| compound | space group | case | functional | result |
|---|---|---|---|---|
| Ag2AlBSe4 | I-4 | - | PET-OMAD-S (machine-learned potential) | VRH shear modulus G 17.88 GPa; isotropic Young's modulus in the Voigt–Reuss–Hill (VRH) scheme 49.37 GPa; largest normal-mode wavenumber at the simulation cell's Brillouin-zone center 535.8 1/cm; Poisson's ratio (Voigt–Reuss–Hill average) 0.381; longitudinal sound velocity vl (polycrystalline) 4.090 km/s; vt (polycrystal) 1.795 km/s |
| Sn3Ge5 | P-4m2 | +0.75% biaxial strain in the (110) plane | PBEsol | volume per atom 27.4 A^3/atom |
| Lu4N2O3 | C2/m | - | MACE-MPA-0 (machine-learned potential) | min. optical phonon freq. at Γ (imag. as negative) 73.74 1/cm |
| Al2GaAs2Sb | P3m1 | - | r²SCAN | hole effective mass (harmonic mean over directions) 0.191 mₑ |
| Pt3SnTe8 | C2/m | - | rev-vdW-DF2 | average DOS within approximately ±0.4 eV of the Fermi level 0.394 states/eV per atom |
| Ti3VC2Si2 | P3m1 | - | PBEsol | ΔEf -0.83 eV per atom |
| TaGeP | P4/nmm | - | PBEsol | incompressibility 175 GPa |
| Cd6S3Se2Te | P3m1 | - | r2SCAN+rVV10 | ΔEf -0.72 eV per atom |